| Compound | Symmetry | Functional | Result |
|---|---|---|---|
| La3Pt4Sb4 | Immm | r2SCAN | mean Bader basin volume (La) 22.8 Å³; mean Bader basin volume (Pt) 25.6 Å³; mean Bader basin volume (Sb) 25.1 Å³ |
| YTeCl | Pmmn, no. 59 | r2SCAN+rVV10 | mean Bader basin volume (Y) 15.6 Å³; mean Bader basin volume (Te) 45.9 Å³; mean Bader basin volume (Cl) 35.9 Å³ |
| ZrNiAs | P6₃/mmc, no. 194 | r2SCAN | mean Bader basin volume (Zr) 14.2 Å³; mean Bader basin volume (Ni) 14.2 Å³; mean Bader basin volume (As) 19.5 Å³ |
| Sb₂I₂F₁₁ | C2, no. 5 | r2SCAN+rVV10 | mean Bader basin volume (Sb) 8.3 Å³; mean Bader basin volume (I) 35.3 Å³; mean Bader basin volume (F) 15.5 Å³ |
| Bi2Se3 | R-3c | r2SCAN+rVV10 | mean Bader basin volume (Bi) 24.5 Å³; mean Bader basin volume (Se) 35.1 Å³ |
| Na₃Pb₂NpS₆ | C2/m, no. 12 | r2SCAN | mean Bader basin volume (Na) 9.8 Å³; mean Bader basin volume (Pb) 24.3 Å³; mean Bader basin volume (Np) 18.3 Å³; mean Bader basin volume (S) 32.5 Å³ |
| Rb3Pb2NiF9 | P-3m1 | r2SCAN+U | mean Bader basin volume (Rb) 27.2 Å³; mean Bader basin volume (Pb) 20.4 Å³; mean Bader basin volume (Ni) 8.8 Å³; mean Bader basin volume (F) 16.4 Å³ |
| CsSb₄Cl₁₃ | I4̄, no. 82 | r2SCAN+rVV10 | mean Bader basin volume (Cs) 38.5 Å³; mean Bader basin volume (Sb) 22.3 Å³; mean Bader basin volume (Cl) 30.4 Å³ |
| La₂ZrPt₃Ge₄ | P4̄m2, no. 115 | r2SCAN | mean Bader basin volume (La) 21.6 Å³; mean Bader basin volume (Zr) 15.4 Å³; mean Bader basin volume (Pt) 24.3 Å³; mean Bader basin volume (Ge) 18.1 Å³ |
| BaLaMnO4 | Pnma | r2SCAN+U | mean Bader basin volume (Ba) 22.8 Å³; mean Bader basin volume (La) 17.2 Å³; mean Bader basin volume (Mn) 9.3 Å³; mean Bader basin volume (O) 13.4 Å³ |
| K₂In₂SnSe₆ | C2/m, no. 12 | r2SCAN+rVV10 | mean Bader basin volume (K) 22.4 Å³; mean Bader basin volume (In) 16.7 Å³; mean Bader basin volume (Sn) 16.7 Å³; mean Bader basin volume (Se) 35.6 Å³ |
| Sc₅ZrAu₄ | P4/mmm, no. 123 | r2SCAN | mean Bader basin volume (Sc) 11.8 Å³; mean Bader basin volume (Zr) 31.4 Å³; mean Bader basin volume (Au) 28.1 Å³ |
| Ba7Al(BO3)6 | R-3 | r2SCAN | mean Bader basin volume (Ba) 24.0 Å³; mean Bader basin volume (Al) 3.3 Å³; mean Bader basin volume (B) 1.6 Å³; mean Bader basin volume (O) 15.9 Å³ |
| V₇P₄ | C2/m, no. 12 | r2SCAN | mean Bader basin volume (V) 10.2 Å³; mean Bader basin volume (P) 17.0 Å³ |
| Ca₂Pt₄ZnSb₃ | P4̄m2, no. 115 | r2SCAN | mean Bader basin volume (Ca) 14.7 Å³; mean Bader basin volume (Pt) 25.9 Å³; mean Bader basin volume (Zn) 14.8 Å³; mean Bader basin volume (Sb) 22.4 Å³ |
| Zr₄CuC₂ | Cmcm, no. 63 | r2SCAN | mean Bader basin volume (Zr) 14.7 Å³; mean Bader basin volume (Cu) 23.1 Å³; mean Bader basin volume (C) 15.4 Å³ |